DFT results

[r²SCAN+rVV10] W(CO)6 adsorbed on Si(100)-(2×1), with one H on each dimer atom, coverage 0.85 per nm², intact (remark: not checked against measurements): adsorption energy (negative if bound) = -0.42 eV